Computed values

| Formula | Symmetry | System | Functional | Calculated band gap [eV] |
|---|---|---|---|---|
| CoFe4Ga(110) surface | P4/mmm | film 8.1 angstroms in thickness | PBEsol+DMFT | 0.00 |